Computed values

When HoPaS₄ (space group P2/m) is calculated with r2SCAN+rVV10 shifted to the HSE06 gap (remark: 4f levels left out), the calculated onset energy in excess of the band gap Eg is 0.32 eV, the absorption threshold for vertical transitions at α = 10 μm⁻¹ is 3.02 eV, the α_direct at λ = 589 nm is 0.00 per μm and the photovoltaic efficiency limit of a 0.5 μm film from direct optical transitions is 7.8 %.
We ran HSE06 on K₃PrHo₂Te₆ (space group C2/m) (remark: 4f levels left out) and found that its calculated bandgap energy is 1.9 eV.
We ran r²SCAN on NbPt₆Sn (space group P4/mmm) and found that its ⟨V_Bader⟩(Nb) is 11.5 Å3, its ⟨V_Bader⟩(Pt) is 17.1 Å3 and its ⟨V_Bader⟩(Sn) is 14.3 Å3.
We ran r2SCAN+U on NaCaPuF₆ (space group P3) and found that its ⟨V_Bader⟩(Na) is 8.5 Å3, its ⟨V_Bader⟩(Ca) is 11.2 Å3, its ⟨V_Bader⟩(Pu) is 16.5 Å3 and its ⟨V_Bader⟩(F) is 13.4 Å3.